{"compound": "IrZn2", "space_group": "Cmcm", "method": "r2SCAN", "elastic constant C44 [GPa]": 63.8, "elastic constant C55 [GPa]": 106, "elastic constant C66 [GPa]": 77.5}
{"compound": "Cs₃Sn₂Br₇ (cesium tin bromide)", "space_group": "I4/mmm, tetragonal", "method": "HSE06", "calculated band gap E_g [eV]": 1.30}
{"compound": "K₂Fe₂O(C₂O₄)₂Cl₂·4H₂O", "space_group": "Fdd2, orthorhombic", "method": "HSE06", "max. abs. magnetic moment per Fe atom (within atomic spheres) [Bohr magnetons]": 3.79}
{"compound": "ordered AuIn₀.₇₅Ga₀.₂₅", "space_group": "P2/c, monoclinic", "method": "r2SCAN", "shortest Au–Ga distance [Å]": 2.66, "shortest Au–In distance [Å]": 2.77}
{"compound": "C₉H₆BrNO", "space_group": "C2/c, monoclinic", "method": "r2SCAN+rVV10", "calculated band gap E_g [eV]": 2.47}
{"compound": "Ba-Pt-In compound BaPtIn₅", "space_group": "P4/mmm, tetragonal", "method": "r2SCAN", "small-sphere absorption in water over the 400–700 nm range [μm²/μm³]": 17, "small-sphere absorption in water over the 700–1350 nm range [μm²/μm³]": 3.5}
{"compound": "SmOF", "space_group": "Pnma, orthorhombic", "method": "r2SCAN", "electron effective mass m* [m_e]": 1.40}
{"compound": "Ca₂Ru₃O₈ (calcium ruthenium oxide)", "space_group": "C2/m, monoclinic", "method": "HSE06", "calculated band gap E_g [eV]": 1.77}
{"compound": "Mn2PdPt9", "space_group": "P4/mmm", "method": "r2SCAN", "Fermi-level density of states g(E_F) in the presence of SOC [per eV per atom]": 0.82}
{"compound": "Ta₂FeB₂ (tantalum iron boride)", "space_group": "Cmmm, orthorhombic", "method": "r2SCAN", "free-carrier plasma energy without interband screening [eV]": 2.44, "smallest principal Drude plasma energy ħω_p [eV]": 2.18, "lowest plasmon excitation energy [eV]": 22.63, "percentage of solar radiation absorbed by an opaque slab [%]": 44, "VLT (10 nm film) [%]": 22, "spectral width of the hyperbolic regime [eV]": 0.00}
{"compound": "MnICl₃", "space_group": "P2₁/c, monoclinic", "method": "r2SCAN+U+rVV10", "Fermi-level density of states g(E_F) in the presence of SOC [per eV per atom]": 0.37}
{"compound": "La-Rh-Sn compound La₃RhSn", "space_group": "Pnma, orthorhombic", "method": "r2SCAN", "rhodium electric field gradient (V_zz) [×10²¹ V/m²]": 14.2, "electric field gradient asymmetry η at the rhodium nucleus": 0.49, "tin electric field gradient (V_zz) [×10²¹ V/m²]": -2.44, "electric field gradient asymmetry η at the tin nucleus": 0.92}
{"compound": "hcp Hf", "method": "r2SCAN", "occupation n_5d per Hf atom": 3.0, "centre of gravity of the occupied Hf 5d states with respect to the Fermi energy [eV]": -1.80}
{"compound": "La-Au-Ga-Al compound La₂AuGaAl₆", "space_group": "P4mm, tetragonal", "method": "r2SCAN", "free-carrier plasma frequency [eV]": 2.51, "v_F,rms [×10⁵ m/s]": 4.61, "interconnect figure of merit ρλ [×10⁻¹⁶ Ω m²]": 39.3, "minimum plasma frequency [eV]": 1.92, "plasma frequency along the direction where it is highest [eV]": 2.76, "ρ_0λ along the best axis [×10⁻¹⁶ Ω m²]": 33.5}
{"compound": "C₁₂H₁₄O₄Zn", "space_group": "Cc, monoclinic", "method": "r2SCAN+rVV10", "zinc electric field gradient (V_zz) [×10²¹ V/m²]": -3.79, "electric field gradient asymmetry η at the zinc nucleus": 0.45, "magnitude of C_Q(Zn) [MHz]": 11.2, "highest-frequency Zn NQR line [MHz]": 3.23}
{"compound": "Ba₃Ni₄Ge₄ (barium nickel germanide)", "space_group": "Immm, orthorhombic", "method": "r2SCAN", "occupation n_5p per Ba atom": 6.0, "centre of gravity of the occupied Ba 5p states with respect to the Fermi energy [eV]": -13.27, "occupation n_3d per Ni atom": 9.0, "centre of gravity of the occupied Ni 3d states with respect to the Fermi energy [eV]": -1.61, "occupation n_4s per Ge atom": 1.6, "centre of gravity of the occupied Ge 4s states with respect to the Fermi energy [eV]": -8.47}
{"compound": "CaSc3Zr2N6", "space_group": "C2/m", "method": "r2SCAN", "free-carrier plasma frequency [eV]": 3.88, "v_F,rms [×10⁵ m/s]": 7.03, "interconnect figure of merit ρλ [×10⁻¹⁶ Ω m²]": 24.0, "minimum plasma frequency [eV]": 3.04, "plasma frequency along the direction where it is highest [eV]": 4.32, "ρ_0λ along the best axis [×10⁻¹⁶ Ω m²]": 19.9}
{"compound": "YAu2ZnGa2", "space_group": "P-3m1", "method": "r2SCAN", "yttrium electric field gradient (V_zz) [×10²¹ V/m²]": -1.84, "electric field gradient asymmetry η at the yttrium nucleus": 0.00, "gallium electric field gradient (V_zz) [×10²¹ V/m²]": 7.17, "electric field gradient asymmetry η at the gallium nucleus": 0.00, "magnitude of C_Q(Ga) [MHz]": 29.7, "highest-frequency Ga NQR line [MHz]": 14.8}
{"compound": "Y-Sn-Bi compound YSn₂Bi", "space_group": "P4/mmm, tetragonal", "method": "r2SCAN+rVV10", "mean Bader effective charge Q_B of Y [e]": 1.60, "mean Bader effective charge Q_B of Sn [e]": -0.44, "mean Bader effective charge Q_B of Bi [e]": -0.72}
{"compound": "Cu-Au compound CuAu₅", "space_group": "Cmmm, orthorhombic", "method": "r2SCAN", "imaginary part of the dielectric constant due to interband transitions at 0.5 eV": 57, "imaginary part of the dielectric constant due to interband transitions at 0.75 eV": 15, "imaginary part of the dielectric constant due to interband transitions at 1 eV": 6.2, "imaginary part of the dielectric constant due to interband transitions at 1.25 eV": 3.0, "imaginary part of the dielectric constant due to interband transitions at 1.5 eV": 1.6, "imaginary part of the dielectric constant due to interband transitions at 2 eV": 4.6}
{"compound": "BaPtZn2", "space_group": "Cmcm", "method": "r2SCAN", "Ba 5d partial density of states at the Fermi level per eV per Ba atom": 0.66, "Pt 5d partial density of states at the Fermi level per eV per Pt atom": 0.16, "Zn 3d partial density of states at the Fermi level per eV per Zn atom": 0.008}
{"compound": "Mg-Hf-Ni compound Mg₂HfNi₉", "space_group": "R3̄m, rhombohedral", "method": "r2SCAN", "atomic volume [Å^3/atom]": 12.5}
{"compound": "LiBa₃NbO₆ (lithium barium niobium oxide)", "space_group": "R3̄c, rhombohedral", "method": "r2SCAN", "magnitude of C_Q(Ba) [MHz]": 62.6, "highest-frequency Ba NQR line [MHz]": 35.2, "niobium electric field gradient (V_zz) [×10²¹ V/m²]": -1.66, "electric field gradient asymmetry η at the niobium nucleus": 0.00, "magnitude of C_Q(Nb) [MHz]": 12.8, "highest-frequency Nb NQR line [MHz]": 2.14}
{"compound": "KCu₂MoBr₈ (potassium copper molybdenum bromide)", "space_group": "P1̄, triclinic", "method": "r2SCAN+U+rVV10", "density-of-states mass of conduction electrons [m_e]": 4.5, "N_c at 300 K [cm⁻³]": 2.4e+20, "spacing of the two lowest conduction bands in the spin channel of the CBM [eV]": 0.12, "hole mass [m_e]": 4.8, "density of states effective mass of holes [m_e]": 7.4, "effective density of states for holes at T = 300 K [cm⁻³]": 5e+20}